With DFT-r2SCAN, we obtain for SrNi2In (space group Pmma) a magnetic moment of 0.06 μB per atom. Calculations on PtPd6Ni2 (space group C2/m) with DFT-r2SCAN yield a magnetisation of 0.37 T and a spin polarisation at Fermi level of -44 %. With r2SCAN+rVV10, we obtain for ferroelectric N2H8SO4 a nearest neighbours (N–H) of 1.02 Å and a nearest neighbours (S–O) of 1.47 Å. With DFT-r2SCAN, we obtain for Sr5Ba4 (space group I4/mmm) a formation energy of 0.01 eV per atom. Calculations on SrAuScSe3 (space group Cmcm) with DFT-r2SCAN yield a field gradient Vzz (Sr) of 2.10 ×10²¹ V/m², a field gradient's asymmetry (Sr) of 0.43, a quadrupole coupling size (Sr) of 15.5 MHz, a highest NQR line (Sr) of 2.54 MHz, a field gradient Vzz (Sc) of 2.02 ×10²¹ V/m² and a field gradient's asymmetry (Sc) of 0.21. With r2SCAN+rVV10, we obtain for Bi7Sb3 (space group R3m) (remark: metallic, and in good metals electrons carry most of the heat) a bulk over shear modulus of 1.96, a longitudinal sound speed of 2.61 km/s, a transverse sound speed of 1.44 km/s, a mean sound speed of 1.61 km/s, a Debye temperature of 147 K and a minimum lattice thermal conductivity of 0.29 W/(m K). Calculations on PbRb2P4O12 (space group I-4) with DFT-r2SCAN yield a field gradient Vzz (Rb) of -5.14 ×10²¹ V/m², a field gradient's asymmetry (Rb) of 0.25, a quadrupole coupling size (Rb) of 16.6 MHz, a highest NQR line (Rb) of 8.38 MHz, a field gradient Vzz (Pb) of -1.94 ×10²¹ V/m² and a field gradient's asymmetry (Pb) of 0.00. With r2SCAN+rVV10, we obtain for PbSrSe2 (space group P4/mmm) a field gradient Vzz (Sr) of 0.24 ×10²¹ V/m², a field gradient's asymmetry (Sr) of 0.00, a quadrupole coupling size (Sr) of 1.80 MHz, a highest NQR line (Sr) of 0.300 MHz, a field gradient Vzz (Pb) of -0.161 ×10²¹ V/m² and a field gradient's asymmetry (Pb) of 0.00. With DFT-r2SCAN, we obtain for UPbNa2O6 (space group R3) a formation energy of -2.23 eV per atom. With r2SCAN+rVV10, we obtain for C14H10N2NiO4S4 (space group P-1) an electrons per atom (filled shells, N 2p) of 3.0, a band centre from the valence band top (filled shells, N 2p) of -7.48 eV, an electrons per atom (filled shells, H 1s) of 0.6, a band centre from the valence band top (filled shells, H 1s) of -7.53 eV, an electrons per atom (filled shells, Ni 3d) of 8.8 and a band centre from the valence band top (filled shells, Ni 3d) of -1.11 eV. With r2SCAN+rVV10, we obtain for ordered CdTe0.875Se0.125 (space group F-43m) an electrons per atom (filled shells, Se 4p) of 5.2 and a band centre from the valence band top (filled shells, Se 4p) of -2.45 eV. With r2SCAN+rVV10, we obtain for the 121Sb Mössbauer spectrum of Sn2NaSbCl8 (space group P2/m) an isomer shift against InSb (Sb) of -10.55 mm/s, a quadrupole coupling (Sb) of -1.53 mm/s, a field gradient Vzz (Sb) of 3.50 ×10²¹ V/m² and a field gradient's asymmetry (Sb) of 0.74. Calculations on ordered Nb2Ga0.5Al0.5 (space group P4/mcc) with DFT-r2SCAN yield a mean Bader charge (Nb) of 0.42 e, a mean Bader charge (Ga) of -1.13 e and a mean Bader charge (Al) of -0.56 e. Calculations on KTlSb2O4 (space group C2) with DFT-r2SCAN yield a formation energy of -1.41 eV per atom. Calculations on FeMn3 (space group Immm) with DFT-r2SCAN yield an interband ε2 (3 eV) of 18 and an interband ε2 (5 eV) of 8.8. With r2SCAN+U shifted to the HSE06 gap, we obtain for CoSr2SbO6 (space group P21/c) a refractive index at long wavelengths of 2.10, an electronic permittivity of 4.42, a refractive index at 589 nm of 2.22, a birefringence at long wavelengths of 0.194, a birefringence at 589 nm of 0.271 and a Abbe number of 10. With DFT-r2SCAN, we obtain for K6TeO6 (space group R-3) an electron effective mass of 0.49 electron masses. Calculations on Sc2GeO5 (space group C2/c) with DFT-r2SCAN yield a hole mass (at 31° from the normal to the ab plane) of 1.4 m_e, a hole mass (at 31° from a) of 4.3 m_e and a hole mass (along b) of 29 m_e. With DFT-r2SCAN, we obtain for ordered BaPt3Sn0.5Si0.5 (space group C2/m) a field gradient Vzz (Si) of -3.31 ×10²¹ V/m² and a field gradient's asymmetry (Si) of 0.32. With DFT-r2SCAN, we obtain for Co3V4Zr2C3 (space group C2/c) a volume of 12.0 Å³ per atom. With DFT-r2SCAN, we obtain for Sr2CeZnS5 (space group Cmc21) a volume of 24.2 Å³ per atom. Calculations on Ga3RhZr3Ge2 (space group P-62m) with DFT-r2SCAN yield a unscreened plasma energy of free electrons of 2.87 eV, a least unscreened plasma energy over polarisations of 2.26 eV, a lowest plasmon of 16.85 eV, a sunlight absorbed by an opaque piece of 46 %, a daylight through a 10 nm film of 23 % and a width of hyperbolic range of 0.00 eV. Calculations on Sn4PdIr3Ca2 (space group P-4m2) with DFT-r2SCAN yield a volume of 21.7 Å³ per atom. Calculations on GaAgSiSe4 (space group I-4) with r2SCAN+rVV10 yield an electron density of states mass of 0.23 m_e, an effective density of conduction states at 300 K of 2.7e+18 per cm³, a distance to the next conduction band of 0.63 eV, a hole mass of 1.1 m_e, a hole density of states mass of 2.7 m_e and an effective density of valence states at 300 K of 1.1e+20 per cm³. With DFT-r2SCAN, we obtain for spinel Rh4FeCuS8 a largest spin moment within a sphere of 3.37 μB. With DFT-r2SCAN, we obtain for Rb2C2O4 (space group P21/c) a bulk modulus of 26 GPa. Calculations on C2H6N6 (space group P21/c) with r2SCAN+rVV10 yield an energy above hull of 285 meV/atom, a cohesive energy of 4.11 eV/atom and a density of 1.66 g/cm³. Calculations on YYbGe2O7 (space group C2) with DFT-r2SCAN yield a mean Bader basin volume (Yb) of 12.9 Å³, a mean Bader basin volume (Y) of 13.2 Å³, a mean Bader basin volume (Ge) of 7.6 Å³ and a mean Bader basin volume (O) of 15.9 Å³. Calculations on Ga2RuSc2 (space group C2/m) with DFT-r2SCAN yield a width of hyperbolic range of 0.00 eV and a mean interband ε2 from 800 to 2500 nm of 36. Calculations on CrPd5Au2 (space group I4/mmm) with DFT-r2SCAN yield a states at the Fermi level of 0.86 per eV per atom. With DFT-r2SCAN, we obtain for Ga2AgY3 (space group P4/mmm) an absorption of a small sphere in water (400 to 700 nm) of 15 μm²/μm³ and an absorption of a small sphere in water (700 to 1350 nm) of 4.0 μm²/μm³. With r2SCAN+rVV10, we obtain for CaMgBr4 (space group C2/m) an electron mass (along b) of 0.33 m_e, an electron mass (at 11° from c) of 0.36 m_e and an electron mass (at 11° from the normal to the bc plane) of 0.60 m_e.